Computed values

| Compound | Symmetry | Method | Formation energy [eV atom⁻¹] |
|---|---|---|---|
| rhombohedral RuNi2AgCu4 | R-3m | SevenNet-0 (machine-learned potential) | 0.2 |
| Cr2Co | Fd-3m | RPA@r2SCAN | 0.4 |